Computed values

With HISS, we obtain for an O vacancy holding one H in amorphous InGaZnO4 (cooled at 3 K/ps) (mean over sites) (remark: a learned potential made the glass; not checked against measurements) a reaction energy per H for filling the vacancy from H₂ gas (negative = favorable), charge state 0 when empty and +1 when filled, Fermi level at the CBM of -0.16 eV and a reaction energy per H for filling the vacancy from H₂ gas (negative = favorable), charge state +2 when empty and +1 when filled, Fermi level at the CBM of -1.15 eV.